[r²SCAN] ZrRu2–6H-SiC (000-1) interface: interfacial energy σ = 0.88 J m⁻²
[r²SCAN] Ir–AlAs (001) interface: interfacial energy σ = 0.70 J m⁻²
[r²SCAN] Cr3Si–Si (100) interface, with segregated Sn: interfacial energy σ = 1.83 J m⁻²
[r²SCAN] NbCr2–ZnS (001) interface: interfacial energy σ = 0.64 J m⁻²
[r²SCAN] PtZn–6H-SiC (0001) interface: interfacial energy σ = 1.28 J m⁻²
[r²SCAN] Ru–c-BN (110) interface: interfacial energy σ = 4.38 J m⁻²
[r²SCAN] CoSi2 on CdTe(110): interfacial energy σ = 1.36 J m⁻²
[r²SCAN] Tl on 6H-SiC(000-1): interfacial energy σ = 2.27 J m⁻²
[r²SCAN] Mo2B–6H-SiC (000-1) interface: interfacial energy σ = 2.50 J m⁻²
[r²SCAN] Ta2Co on GaP(001): interfacial energy σ = 0.63 J m⁻²
[r²SCAN] Er3Si5–Si (100) interface, with segregated C: interfacial energy σ = 1.04 J m⁻²
[r²SCAN] ScCu–Ge (111) interface: interfacial energy σ = -0.99 J m⁻²
[r²SCAN] Pd2B–BAs (110) interface: interfacial energy σ = 1.26 J m⁻²
[r²SCAN] WIr–diamond (111) interface: interfacial energy σ = 3.49 J m⁻²
[r²SCAN] NbH2 on BP(110): interfacial energy σ = 1.16 J m⁻²
[r²SCAN] Ir–c-BN (110) interface: interfacial energy σ = 4.38 J m⁻²
[r²SCAN] Ta2AlC–CdTe (001) interface: interfacial energy σ = 0.53 J m⁻²
[r²SCAN] Ta2Si–GaAs (100) interface: interfacial energy σ = 1.38 J m⁻²
[r²SCAN] YGa on diamond(110): interfacial energy σ = 3.38 J m⁻²
[r²SCAN] VGe2–diamond (100) interface: interfacial energy σ = 4.23 J m⁻²
[r²SCAN] ZrB2–SiGe (100) interface: interfacial energy σ = 1.90 J m⁻²
[r²SCAN] Er3Si5–BAs (001) interface: interfacial energy σ = 0.29 J m⁻²
[r²SCAN] YIr–InP (100) interface: interfacial energy σ = -0.43 J m⁻²
[r²SCAN] ZrNi2Si2 on β-Ga2O3(001): interfacial energy σ = 0.50 J m⁻²